compound; symmetry; system; functional; remark; result
WO2Cl2 + SiH2Cl2 → WH(O)2Cl + SiHCl3 (gas-phase ligand exchange); -; -; ωB97M-V//ωB97X-D3(BJ); -; "Eckart tunneling factor at the highest transition state (100 °C) 1; Eckart tunneling factor at the highest transition state (200 °C) 1; Eckart tunneling factor at the highest transition state (300 °C) 1; Eckart tunneling factor at the highest transition state (400 °C) 1"
single Co adatom on the Mo_0.75Cu_0.25 top layer of Mo(110); -; -; DFT (PBEsol); "not checked against measurements; functionals disagree on its spin; the added element's arrangement is assumed"; "hopping diffusion barrier in the easiest direction 0.762 eV; barrier for exchange with a surface atom 0.798 eV"
acid hydrolysis of the Si–O bond in the SiO2 cluster model Si(OSiH3)F2-OSiH3 by aqueous H3O⁺; -; microsolvated with 1 extra H2O, 1 mol·L⁻¹ etchant, associative (via adduct); PBE0-D3(BJ)/SMD//B3LYP-D4; "this method missed its lab check; in ωB97M-V/SMD it lies below a neighboring minimum, so is no barrier from that side; with so few waters the separated reactants lie too high, so the etchant seems too reactive"; Gibbs energy of the first transition state relative to the separated reactants (Si-O forms, 25 °C) 91.8 kJ/mol
wurtzite gallium(III) nitride; -; indium–zinc defect pair (In_Ga–Zn_Ga), charge 0, spin 1/2, about Cs symmetry, nucleus: N with 3 Ga at 1.94 to 1.95 Å and 1 Zn at 2.13 Å, with the most spin; DD-PBE0 on HSE06 geometries; -; "isotropic ¹⁴N hyperfine coupling a 15.7 MHz; axial ¹⁴N hyperfine coupling b (A∥ = a + 2b) 19.3 MHz; quadrupole coupling eQVzz/h of ¹⁴N 2.40 MHz; net spin on the atom (in its Voronoi cell) 0.391 electrons"
V_N near the interfaces of Si3N4 on polar-terminated GaN; -; 0.8 Å into GaN from interface 2, N-face GaN (000-1) / Si3N4, mixed 3 Ga, 1 Si coordination; hybrid DFT (HSE06); "one site in one model; a metastable level; this method missed its lab check"; "vertical level above valence band of GaN (charge +1 to 0) 3.48 eV; relaxation energy after the vertical transition (charge +1 to 0) 0.78 eV; vertical level above valence band of GaN (charge 0 to +1) 1.86 eV; relaxation energy after the vertical transition (charge 0 to +1) 0.84 eV; mass-weighted displacement ΔQ between the charge states (+1/0) 3.3 amu^½ Å"
gallium antimonide (GaSb); F-43m, #216; relaxed (111)[11-2] shear, constant hydrostatic P = 8 GPa, stress and strain measured from the pressurized state; HSE06 on r2SCAN geometries; "not checked against measurements; a rough estimate, from a coarse k-mesh"; ideal shear strength (estimated at r2SCAN's peak strain) 3.47 GPa
pre-reaction complex of the gas-phase ligand exchange ScCl3 + SiF4 → ScCl2F + SiClF3; -; spin multiplicity 1; r2SCAN-D4//ωB97X-D3(BJ); not checked against measurements; enthalpy at 298 K relative to the separated reactants -52.1 kJ/mol
Al3Zr; I4/mmm; free-standing 0.62 nm diameter [100] nanowire, D023 structure, 7 atoms per repeat, as Al5Zr2; RPBE on rescaled r2SCAN geometries; -; "largest atomic magnetic moment 0.55 μB; lowest atomic magnetic moment (negative if opposed to the largest) -0.04 μB; net sum of the atomic magnetic moments (per 7-atom cell) 0.52 μB"
rutile germanium oxide; P42/mnm, #136; arsenic–hydrogen defect pair (As_Ge–H_i), defect charge 0, C1 point symmetry; PBEsol at r2SCAN's lattice; -; "bond length H-O (at the defect) 1.006 Å; distance H···O (to the nearest acceptor that the defect's H faces) 1.825 Å"
SiO2-covered Si3N4; -; "N dangling bond (backed by two Si) with Se in place of the N (charge +1; spin moment 1 μB; 4.2 Å into the amorphous Si3N4 from the interface; nearest its centre are Se at 0.0 Å, Si at 2.2 Å and Si at 2.3 Å) in a stack"; PBEsol on HSE06 geometries; "atoms' shifts narrowly missed their lab check; one small model of the interface"; "initial-state Si 2p binding-energy shift caused by the defect (one atom 3.0 Å from the defect's centre) 0.59 eV; initial-state Si 2p binding-energy shift caused by the defect (one atom 3.1 Å from the defect's centre, the lower in value of 2 sorts there) 0.55 eV; initial-state Si 2p binding-energy shift caused by the defect (one atom 3.1 Å from the defect's centre, the higher in value of 2 sorts there) 0.61 eV; initial-state N 1s binding-energy shift caused by the defect (one atom 3.1 Å from the defect's centre, the lower in value of 2 sorts there) 0.44 eV; initial-state N 1s binding-energy shift caused by the defect (one atom 3.1 Å from the defect's centre, the higher in value of 2 sorts there) 0.60 eV; initial-state N 1s binding-energy shift caused by the defect (one atom 3.2 Å from the defect's centre) 0.30 eV"
fluorinated wurtzite ZnO(10-10) with 11.9 F per nm²; -; C atom (bonded to 2 H, O and C) of intact adsorbed EtOH, adsorption density 0.75 nm⁻²; HSE06 ΔSCF on r2SCAN+rVV10 geometries; "its lab check passed, but had no case like this; the surface is metastable, as it has a lower form"; core-level C 1s binding energy (from the vacuum level of the adsorbate-free surface, calibrated to one measured line) 292.57 eV
S in-diffusion at Sc-terminated ScSi(010); -; axes c < a < b, 1.7 S atoms/nm², from the most stable surface site to the most stable site within 2.15 Å below the surface; r2SCAN+rVV10 + harmonic transition-state theory on rescaled rev-vdW-DF2 geometries and vibrations; "not checked against measurements; run without spin, though it may be magnetic; a whole plane shifted sideways, so it may depend on the slab's size; a lower route may have been missed; the saddle leads to a state with a displaced host atom"; "log10 of the rate constant in s⁻¹ (200 °C) -31.9; log10 of the rate constant in s⁻¹ (300 °C) -24.3; log10 of the rate constant in s⁻¹ (400 °C) -18.9"
amorphous oxide of Ga and Zn in the atomic ratio 1:2; -; O atom (neighbours Zn at 1.90 Å (which has 4 O), Zn at 1.90 Å (4 O), Zn at 1.91 Å (4 O)), defect-free, melt-quenched sample 3, broadened by 1 eV, energy scale aligned to the experimental peak of ZnO; LAK with a full core hole on r2SCAN geometries; "such values missed their lab check; a learned potential made the glass"; "onset of the O K-edge absorption (where the cross-section reaches 0.25 Mb) 531.35 eV; centroid of the O K-edge absorption (over 528 to 548 eV) 538.47 eV; peak energy of the O K-edge absorption (1st of 3 peaks) 534.4 eV; peak energy of the O K-edge absorption (2nd of 3 peaks) 536.5 eV; peak energy of the O K-edge absorption (3rd of 3 peaks) 542.2 eV"
amorphous oxide of Ga and Zn in the atomic ratio 1:1; -; "Zn atom (bonded to 4 O; 3.65 Å from the defect) at interstitial H (charge -1; as a hydroxyl; nearest metals Zn at 2.5 Å, Ga at 2.6 Å, Ga at 2.6 Å, Zn at 2.7 Å and Zn at 2.9 Å)"; LAK on r2SCAN geometries; "such values missed their lab check; a learned potential made the glass; metals trap two of the electrons; the sign means little, as η is near 1"; quadrupole coupling C_Q of ⁶⁷Zn -27.4 MHz
interstitial O defect near the a-Al2O3/β-Ga2O3 interface with (-201) orientation; -; 0.7 Å into the β-Ga2O3 from interface 1, bonded to 3 Ga at charge +1, bonded to 3 Ga at charge -2; hybrid DFT (HSE06); "one site in one model; a metastable level; not converged with the cell's size; its depth differs with its charge; this method missed its lab check"; "transition level above valence band of β-Ga2O3 (-1/-2) 2.76 eV; transition level below conduction band of β-Ga2O3 (-1/-2) 1.44 eV; transition level above valence band of amorphous Al2O3 (-1/-2) 2.07 eV; transition level below conduction band of amorphous Al2O3 (-1/-2) 3.37 eV"
amorphous oxide of In and Ga in the atomic ratio 2:1; -; "In atom (bonded to 6 O; 3.32 Å from the defect) at an O vacancy with one H 4.4 Å away (charge +1; as H on metal; the missing O was bonded to 1 In and 2 Ga; the metals nearest to the vacant site are Ga at 2.1 Å, Ga at 2.5 Å, In at 2.7 Å, In at 3.1 Å and Ga at 3.2 Å)"; HSE06 on r2SCAN geometries; "such values missed their lab check, which had only other elements; a learned potential made the glass"; quadrupole coupling C_Q of ¹¹⁵In -240 MHz
amorphous oxide of In and Zn in the atomic ratio 1:5; -; "Zn atom (bonded to 4 O; 3.47 Å from the defect) at an O vacancy (charge 0; the missing O was bonded to 1 In and 3 Zn; nearest metals Zn at 1.7 Å, Zn at 1.7 Å, Zn at 1.7 Å, In at 2.5 Å and In at 3.4 Å)"; DFT (r2SCAN); "such values missed their lab check; a learned potential made the glass"; "quadrupole coupling C_Q of ⁶⁷Zn -20.0 MHz; field-gradient asymmetry η 0.53"
C-type (bixbyite) In2O3(111) without adsorbates; -; "surface In atom (bonded to 5 O, and to F of the adsorbate; 0.8 Å below the adsorbate-free surface's top heavy atom; one of 2 alike) beside reacted XeF2 (split into FXe (on O) and F (on In)), adsorption density 0.56 nm⁻²"; PBEsol ΔSCF on r2SCAN+rVV10 geometries; "its lab check passed, but had no case like this; other products may be lower"; core-level In 3d5/2 binding-energy shift (relative to the substrate's own line) 0.15 eV
splitting of surface-bound Mo(NH2)(CO)4 into surface-bound Mo(NH)(CO)4 and one hydrogen adatom on the (001) face of beta-Mo2N terminated by molybdenum and nitrogen; -; -; rev-vdW-DF2; "this method missed its lab check; a ligand is bound by another atom than usual; the barrier may be far too high, as the path may not begin at the reactant's lowest pose"; activation barrier from the adsorbed reactant 1.52 eV
copper dialuminide (CuAl2); I4/mcm, #140; vacancy-mediated migration of osmium, substitutional on the Al site, paired with an Al vacancy, chemical potentials limited by the elemental phases or spontaneous vacancy formation, competing compounds neglected; RPBE on r2SCAN geometries; "the same calculation in r2SCAN missed its lab check; diffusion in real samples may be far faster"; "activation energy of diffusion with equilibrium vacancies (Cu-rich) 1.80 eV; activation energy of diffusion with equilibrium vacancies (Al-rich) 2.03 eV"
α-aluminium oxide; -; carbon–silicon defect pair (C_O–Si_Al), charge 0, spin 1/2, about C1 symmetry, nucleus: Al with 5 O at 1.86 to 2.04 Å and 1 C at 2.00 Å, 2.0 Å from the atom with the most spin; hybrid DFT (HSE06); the isotropic part lacks core polarization; "principal ²⁷Al hyperfine value (smallest in size) 27.5 MHz; principal ²⁷Al hyperfine value (middle in size) 27.9 MHz; principal ²⁷Al hyperfine value (largest in size) 43.0 MHz"
amorphous oxide of In and Zn in the atomic ratio 1:2; -; "12 O atoms (those within 4 Å of the defect) at an O vacancy holding one H (charge +1; as H on metal; the missing O was bonded to 4 Zn; nearest metals Zn at 1.8 Å, Zn at 1.8 Å, Zn at 2.0 Å, Zn at 2.4 Å and Zn at 3.1 Å)"; DFT (r2SCAN); "not checked against measurements; a learned potential made the glass; without the cell's charged background, about 0.2 eV higher per unit of positive charge"; mean initial-state O 1s binding-energy shift (relative to the same atoms without the defect) 0.16 eV
amorphous 1:3:2 indium-gallium-zinc oxide; -; "Ga atom (bonded to 4 O; 3.12 Å from the defect) at interstitial H (charge -1; as a hydroxyl; nearest metals Zn at 2.6 Å, Zn at 2.7 Å, Ga at 2.7 Å, In at 2.8 Å and Ga at 2.9 Å)"; DFT (r2SCAN); "such values missed their lab check; a learned potential made the glass; metals trap two of the electrons, and in HSE06 such forms are almost never as stable as charge +1"; "quadrupole coupling C_Q of ⁷¹Ga -17.7 MHz; field-gradient asymmetry η 0.88"
unmodified copper (110); -; ordered monolayer of the phosphonic acid C12H27O3P (R-PO(OH)2 → RPO3H* + ½ H2, R = dodecyl), Γ = 3.19 molecules nm⁻², 2/cell; BEEF-vdW on rev-vdW-DF2 geometries; not checked against measurements; work function of the uncoated surface 4.66 eV
the reaction SiCl3F* → SiCl2F* + Cl* on Co/Si-terminated CoSi2(110); -; -; harmonic transition-state theory on RPBE//rev-vdW-DF2; -; "log10 of the backward rate constant in s⁻¹ (300 °C, per site at unit coverages) 1.6; log10 of the reaction probability per collision from the gas (300 °C) -13.0"
W-substituted SrZrO3 perovskite (1 W replacing Zr, 1 Sr vacancy, 8-f.u. cell); -; stress-free P1 cell, most stable ordering found, pseudocubic frame with a ≤ b ≤ c; DFT (PBEsol); "the same calculation in r2SCAN+rVV10 missed its lab check; the cell is polar, so this may be a frozen ferroelectric's response"; "soft-mode frequency along a 73 cm-1; soft-mode frequency along b 90 cm-1; soft-mode frequency along c 149 cm-1; soft-mode share of the ionic permittivity along a 0.14; soft-mode share of the ionic permittivity along b 0.10; soft-mode share of the ionic permittivity along c 0.11"
isolated Au atom adsorbed on 1L-WSe2 at +3% biaxial strain; -; -; transition-state theory on PBEsol with r2SCAN+rVV10's prefactor; the same calculation in r2SCAN+rVV10 missed its lab check on barriers; "rate per path of hopping in the easiest direction (25 °C) 7.5e+09 s⁻¹; rate per path of hopping in the easiest direction (100 °C) 1.7e+10 s⁻¹"
tungstic oxide (WO3); P21/c, #14; beryllium on the tungsten site; hybrid DFT (HSE06); "a charge may not be stable; the carriers may be the host's own; the host's gap is unsure"; "transition level above valence band (+2/+1) 0.21 eV; transition level below conduction band (+2/+1) 2.96 eV"
surface reaction SiF2I* → SiF2* + I* over ZrSi2(021), Si-terminated, axes c < a < b; -; -; optB88-vdW//rev-vdW-DF2; not checked against measurements; reaction energy (each species adsorbed separately) -0.79 eV
amorphous InGaZnO4 with 6.9 OH/nm²; -; band of the O-H stretch of OH bonded to two Zn (one mode per cell) at the reacting site before the step O-H* + SiH3(NiPr2) → O-SiH3* + HNiPr2, simulation cell of 1.2 nm²; DFT (PBEsol); "not checked against measurements; one small patch, and a learned potential made the glass; rough, from few k-points"; infrared intensity (per cell, summed over both in-plane directions) 99 km/mol
gaseous Ti(SiH3)(NMe2)3; -; name: tris(dimethylamido)(silyl)titanium; ωB97M-V//ωB97X-D3(BJ); -; change in the cation's energy on relaxing from the neutral's geometry (the cation is rearranged) -2.24 eV
additional gallium atom in an amorphous Si-rich SiN:H matrix with 13 atomic percent hydrogen; -; for q = 0, averaged over cells with only the lowest-energy site of each counted; PBEsol on r2SCAN geometries; "not checked against measurements; the glass is a bond-switching model"; "solution energy (against bulk Ga) 1.67 eV; solution energy (against a free Ga atom) -1.39 eV"